Calculated properties

LAK ΔSCF on r2SCAN geometries gives a Zn atom (neighbours O at 1.92, 1.98 and 2.06 Å; H at 1.74 Å; nearest metal Zn at 2.74 Å; 1.74 Å from the defect) at interstitial H (charge -1; as H on metal; nearest metals Zn at 1.7 Å, In at 2.3 Å, In at 2.4 Å, In at 2.5 Å and In at 3.0 Å) in amorphous indium gallium zinc oxide with an atomic ratio of In:Ga:Zn = 4:1:1 (remark: not checked against measurements; a learned potential made the glass; usually not the lowest form at this charge; includes a lasting rearrangement of the glass; without the cell's charged background, about 0.2 eV higher per unit of positive charge) a core-level Zn 2p binding-energy shift (relative to its element's mean in the defect-free film) of 0.03 eV.
LAK on r2SCAN geometries predicts that an In atom (neighbours O at 2.14, 2.18, 2.19, 2.23, 2.24 and 2.35 Å; nearest metal Ga at 2.96 Å; 4.55 Å from the defect) at interstitial H (charge 0; as H on metal; nearest metals Zn at 1.8 Å, Zn at 1.9 Å, In at 2.5 Å, Ga at 2.8 Å and Zn at 3.4 Å) in amorphous phase of InGaZnO<sub>4</sub> (3 K/ps quench) (remark: a learned potential made the glass; the structure isn't a minimum in HSE06; this form is never the stable one in HSE06) has a net s spin on the atom (in its PAW sphere) of -0.001 electrons, a net p spin on the atom (in its PAW sphere) of 0.000 electrons and a net d spin on the atom (in its PAW sphere) of 0.001 electrons.
r2SCAN-D4/SMD//B3LYP-D4 gives the ethylenediamine-assisted reaction Si(OH)<sub>3</sub>-OSi(OH)<sub>3</sub> + H2O (aq, Si-O cleavage, SiO<sub>2</sub> cluster model) (associative pathway, 3 additional explicit waters, etchant concentration 1 mol/L) (remark: this method missed its lab check) a Gibbs energy barrier at 25 °C (largest rise from the reactants or any minimum reached first) of 49.2 kJ/mol and a log10 of the Eyring rate per bond in s⁻¹ (25 °C, 1 mol/L of etchant) of 4.2.
LC-ωPBE-D3(BJ)/SMD//B3LYP-D4 gives the aqueous cleavage of the Si-O bond of Si(CH2SiH3)(OH)2-OSiH3 (a cluster model of a low-k film or a silane's monolayer) by F⁻ (associative pathway, 3 additional explicit waters, etchant concentration 1 mol/L) (remark: this method missed its lab check) a Gibbs energy barrier at 25 °C (largest rise from the reactants or any minimum reached first) of 75.9 kJ/mol and a log10 of the Eyring rate per bond in s⁻¹ (25 °C, 1 mol/L of etchant) of -0.5.
r2SCAN+rVV10 on r2SCAN geometries predicts that an extra Mg atom in hydrogenated amorphous silicon carbonitride (SiCN:H) with 39% H (charge +2, Fermi level at mid-gap, mean over cells' lowest sites) (remark: not checked against measurements; the glass is a bond-switching model; the glass settled further in some cells) has a solution energy (against bulk Mg) of 1.38 eV and a solution energy (against a free Mg atom) of -0.43 eV.
RPBE//rev-vdW-DF2 gives the reaction Al(N(CH3)2)2(EtCp)* → Al(N(CH3)2)2* + (EtCp)* on Al/Ni-terminated NiAl(110) (remark: this method puts whole depositions too far uphill) a reaction energy (each species adsorbed separately) of 0.03 eV.
r2SCAN-D4//ωB97X-D3(BJ) gives gaseous RhCp(cod) (name: (1,5-cyclooctadiene)(cyclopentadienyl)rhodium) (remark: not checked against measurements) a vertical ionization energy of 6.88 eV and an adiabatic ionization energy of 6.51 eV.
r2SCAN meta-GGA predicts that 3C-SiC (F-43m) with Ga on 0.926% of the Si sites (4.5×10²⁰ cm⁻³) (periodic array of neutral dopants, at the undoped r2SCAN lattice, no spin-orbit coupling) (remark: the same calculation in HSE06 missed its lab check) has an optical effective mass (undoped host with as many holes in rigid bands) of 0.682 m_e and a unscreened plasma energy (undoped host with as many holes in rigid bands) of 0.951 eV.
transition-state theory on rev-vdW-DF2//r2SCAN+rVV10 gives methoxo(methyl)bis(methylcyclopentadienyl)hafnium adsorbed on a-Ta<sub>2</sub>O<sub>5</sub> (4.7 OH/nm²) (in-plane cell area 1.27 nm²) (remark: not checked against measurements; one patch of a glass that a learned potential made; the adsorbed molecule has a nearly broken bond; the slab has a lower form) a Arrhenius activation energy of molecular desorption (250 °C) of 1.50 eV, a log10 of the rate constant of molecular desorption in s⁻¹ (150 °C) of 3.9, a log10 of the rate constant of molecular desorption in s⁻¹ (250 °C) of 7.3, a log10 of the rate constant of molecular desorption in s⁻¹ (350 °C) of 9.6 and a log10 of the rate constant of molecular desorption in s⁻¹ (450 °C) of 11.3.
ωB97M-V without VV10//ωB97X-D3(BJ) gives gaseous Ga(vinyl)3 (name: trivinylgallium) (remark: not checked against measurements) a mean static electronic polarizability of 15.5 Å³.
r2SCAN + Boltzmann transport with a constant relaxation time gives dhcp La [P63/mmc] (r2SCAN structure) (remark: this method missed its lab check on Hall coefficients for a constant mean free path; the structure isn't fully relaxed; the lattice has imaginary phonons at 295 K in one or more functionals) an ordinary weak-field Hall coefficient at 295 K (negative if electron-like) (field along a) of -0.618 ×10⁻¹⁰ m³/C, an ordinary weak-field Hall coefficient at 295 K (negative if electron-like) (field along c) of -2.84 ×10⁻¹⁰ m³/C and an ordinary weak-field Hall coefficient at 295 K (negative if electron-like) (averaged over directions) of -1.36 ×10⁻¹⁰ m³/C.
r2SCAN+rVV10//rev-vdW-DF2 predicts that the CCHCH<sub>2</sub>CCCH<sub>2</sub>CH<sub>2</sub>CO + O → CCHCHCCCH<sub>2</sub>CH<sub>2</sub>CO + OH reaction with all species adsorbed on Ir(211) (remark: not checked against measurements) has a reaction energy (each species adsorbed separately) of -0.26 eV.
r2SCAN-D4//ωB97X-D3(BJ) gives the reactant complex of the gas-phase protolysis Rh(C2H4)2Cp + HCl → Rh(C2H4)2Cl + CpH (2S+1 = 1) (remark: not checked against measurements) an enthalpy at 298 K relative to the separated reactants of -32.5 kJ/mol.
harmonic transition-state theory on optB88-vdW//rev-vdW-DF2 gives the reaction H2O* + O* → 2 OH* on Si-terminated tetragonal MoSi2(112) precovered with 14.5 O per nm² (slab cell with a surface area of 1.24 nm²) (remark: the same calculation in rev-vdW-DF2 missed its lab check on clean surfaces' barriers; the surface itself rearranges; the layer has a lower arrangement that the search missed; the layer rearranges into a lower form than its reference; may include a further rebuilding of the surface) a log10 of the forward rate constant in s⁻¹ (200 °C, per site at unit coverages) of 12.0, a log10 of the forward rate constant in s⁻¹ (300 °C, per site at unit coverages) of 12.2 and a log10 of the forward rate constant in s⁻¹ (400 °C, per site at unit coverages) of 12.4.
r2SCAN on r2SCAN+rVV10 geometries gives a surface Ru atom (bonded to 6 Al and 4 Ru, and to Br of the adsorbate; 0.1 Å above the adsorbate-free surface's top heavy atom; one of 4 alike) beside reacted Br2 (split into 2 × Br (on Ru)) on clean RuAl(110) (θ = 1.00 nm⁻²) (remark: other products may be lower) a Bader charge of Ru (ground state) of -1.54 e and a Bader charge of Ru (with the core hole, counting its charge) of -1.41 e.
r2SCAN+rVV10 predicts that rock salt Ga0.75Sc0.25N with Gd on 8.33% of the cation sites (stress-free, one quasi-random Ga32Sc12Gd4N48 cell) has a mean Bader charge of Ga of 1.67 e, a mean Bader charge of Sc of 1.92 e, a mean Bader charge of Gd of 1.92 e and a mean Bader charge of N of -1.75 e.
r2SCAN meta-GGA predicts that one Cl atom replacing one O atom in amorphous Ga-Zn oxide (Ga:Zn atomic ratio 5:1) (relative to half a molecule each of Cl<sub>2</sub> and O<sub>2</sub>, electron chemical potential at the CBM, O site originally bonded to Ga at 1.87, 1.93 and 1.95 Å) (remark: a learned potential made the glass; not checked against measurements; one site in one model; includes a lasting rearrangement of the glass) has a formation energy (charge +1) of 2.90 eV and a formation energy (charge -1) of 3.40 eV.
HSE06 on r2SCAN+rVV10 geometries gives zinc blende AlN with Er on 25% of the cation sites (stress-free, one quasi-random Al36Er12N48 cell) (remark: this method missed its lab check; 4f levels left out) a theoretical band gap (counting any defect levels) of 3.98 eV.
r2SCAN+rVV10 predicts that Bi atom adsorbed on the surface of a freestanding 1T-HfSe<sub>2</sub> monolayer (remark: depends on the cell's size; the carrier is lower when delocalised; such values missed their lab check) has a transition level above valence band (0/-1) of 1.25 eV, a transition level below conduction band (0/-1) of -0.29 eV and a transition level relative to the vacuum level (0/-1) of -4.65 eV.
PBEsol ΔSCF on r2SCAN+rVV10 geometries gives a C atom (in C9H15Pt; bonded to H, 2 C and Pt, and to Ru of the surface; C-C 1.46 to 1.48 Å, C-Pt 2.42 Å, C-surface Ru 2.24 Å; one of 2 alike) of the adsorbed product of the step Pt(MeCp)Me3 → C9H15Pt* + H* (Pt(MeCp)Me3 dissociates at a C-H bond of the ring's methyl) on clean Ru(0001) (θ = 0.99 nm⁻²) (remark: not checked against measurements; the product may have lower forms) a core-level C 1s binding-energy shift (relative to C bonded to H, 2 C and Pt in gaseous Pt(MeCp)Me3, 1.43, 1.43 and 2.33 Å from its heavy neighbours, after adding the adsorbate-free surface's work function) of -0.18 eV.
r2SCAN meta-GGA predicts that vacancy-compensated Ba-doped Pca2₁ HfO<sub>2</sub>, Ba on 6.25% of cation sites and vacancies on 3.12% of O sites ((001) thin film under +2% epitaxial strain, equal biaxial, one Hf<sub>30</sub>Ba<sub>2</sub>O<sub>62</sub> SQS supercell, single-domain, Cartesian 1 along the longest lattice vector of the polar cell, 3 along +P with fluorite as the zero of polarization) (remark: not checked against measurements) has an elastic constant C11 of 156 GPa, an elastic constant C22 of 293 GPa, an elastic constant C33 of 313 GPa, an elastic constant C23 of 80 GPa, an elastic constant C13 of 35 GPa and an elastic constant C12 of 25 GPa.
ωB97X-D3(BJ) gives gaseous PdCl2⁺ (quartet, cation of: palladium dichloride) a Hirshfeld charge on the Pd atom of 0.82 e, a Hirshfeld charge on each Cl atom of 0.09 e, a Hirshfeld spin population on the Pd atom of 1.42 and a Hirshfeld spin population on each Cl atom of 0.79.
DD-RSH-CAM gives a copper interstitial defect in t-hafnium dioxide (remark: this charge state isn't settled) a distance from the Cu atom to its nearest neighbour, O (charge +3) of 1.90 Å, a distance from the Cu atom to its nearest neighbour, O (charge +2) of 1.93 Å, a distance from the Cu atom to its nearest neighbour, O (charge +1) of 2.10 Å, a distance from the Cu atom to its nearest neighbour, O (charge -1) of 2.06 Å and a distance from the Cu atom to its nearest neighbour, O (charge -2) of 2.03 Å.
RPBE//r2SCAN+rVV10 gives the reaction H(surface) + HF(g) → F(surface) + H2(g) on Si(100) 2×1 with both atoms of every dimer bearing one H, and F in place of 3.4 H per nm² (1.18 nm² slab cell) (remark: r2SCAN+rVV10 missed its lab check on metals) a mean reaction energy (from zero up to this coverage) of -0.84 eV and a mean reaction energy (from 1.7 per nm² up to this coverage) of -0.83 eV.
transition-state theory on optB88-vdW//r2SCAN+rVV10 predicts that the reaction Ta(NMe2)5 → TaC8H23N4* + C2H6N* + H* (in which further bonds part too; Ta(NMe2)5 = pentakis(dimethylamido)tantalum) on clean Mo(110) (surface cell area 1.12 nm², p = 10 Pa) (remark: r2SCAN+rVV10 missed its lab check on sticking probabilities; a lower path may exist; other bonds change too) has a log10 of the reverse rate constant in s⁻¹ (250 °C) of -9.8 and a log10 of the reaction probability per collision (250 °C) of 0.0.
r2SCAN meta-GGA predicts that arsenic substituted for silicon at the (131) twin boundary in C54-structured TiSi<sub>2</sub> (Si replaced by the solute 3.3 Å from the plane of the boundary, one solute every 0.73 nm², axes a, b, c in order of increasing length) (remark: not checked against measurements) has a segregation energy from a substitutional site in bulk TiSi2 (negative if bound) of 0.10 eV.
optB88-vdW//rev-vdW-DF2 predicts that the reaction Ru(EtCp)2* → Ru(cyclo[C(CHCH3)CHCHCHCH])(EtCp)* + H* on Ru/Si-terminated CsCl-type RuSi(110) (remark: the same calculation in rev-vdW-DF2 missed its lab check) has an activation barrier from the adsorbed reactant of 0.94 eV and an energy of the transition state relative to the gas-phase reactant of -0.08 eV.
rev-vdW-DF2//r2SCAN+rVV10 predicts that the reaction O-H* + GeCl4 → O-GeCl3* + HCl on a-Al<sub>2</sub>O<sub>3</sub> (7.2 OH/nm²) (in-plane cell area 1.11 nm²) (remark: r2SCAN+rVV10 missed its lab check on barriers; includes a surface proton's move; one patch of a glass that a learned potential made; the slab has a lower form) has an activation barrier (from the adsorbed state) of 0.19 eV.
transition-state theory with Eckart tunneling on r2SCAN-D4//ωB97X-D3(BJ) gives the gas-phase abstraction Ti(N(CH3)2)4 + CH3 → Ti(CH3NCH2)(N(CH3)2)3 + CH4 (remark: not checked against measurements) a log10 of the rate constant in cm³ molecule⁻¹ s⁻¹ (100 °C, high-pressure limit) of -14.4, a log10 of the rate constant in cm³ molecule⁻¹ s⁻¹ (200 °C, high-pressure limit) of -14.0, a log10 of the rate constant in cm³ molecule⁻¹ s⁻¹ (300 °C, high-pressure limit) of -13.8 and a log10 of the rate constant in cm³ molecule⁻¹ s⁻¹ (400 °C, high-pressure limit) of -13.6.
LAK on r2SCAN geometries gives a Zn atom (bonded to 4 O; 3.62 Å from the defect) at interstitial H (charge -1; as H on metal; nearest metals Zn at 1.8 Å, In at 1.9 Å, Zn at 2.9 Å, Ga at 3.0 Å and Zn at 3.2 Å) in amorphous indium gallium zinc oxide with an atomic ratio of In:Ga:Zn = 1:1:2 (remark: such values missed their lab check; a learned potential made the glass; usually not the lowest form at this charge) a quadrupole coupling C_Q of ⁶⁷Zn of 27.8 MHz.
r2SCAN+rVV10 gives P42/nmc tetragonal HfO<sub>2</sub>:N (3.12% of anion sites) with charge-compensating V_O (1.56% of O sites) (clamping: polar-phase (001) plane at +2% biaxial strain, orientation: lowest in energy for this phase, cell: Hf<sub>32</sub>O<sub>61</sub>N<sub>2</sub>) (remark: this method missed its lab check; the tetragonal cell is distorted, and is tetragonal only on average) a mean static permittivity (at fixed strain) of 31.1, a static permittivity normal to the film (at fixed strain, with its fourfold axis in the film's plane) of 34.7, a lowest principal static permittivity (at fixed strain) of 19.6, a middle principal static permittivity (at fixed strain) of 32.0 and a highest principal static permittivity (at fixed strain) of 41.5.
HSE06 on r2SCAN geometries gives an O atom (bonded to 2 In and 2 Zn; 3.35 Å from the defect) at an O vacancy (charge 0; the missing O was bonded to 2 In and 2 Zn; nearest metals Zn at 1.7 Å, Zn at 1.8 Å, In at 2.4 Å, In at 2.7 Å and Zn at 2.7 Å) in amorphous indium gallium zinc oxide with an atomic ratio of In:Ga:Zn = 5:1:3 (remark: such values missed their lab check; a learned potential made the glass) a quadrupole coupling C_Q of ¹⁷O of -2.73 MHz.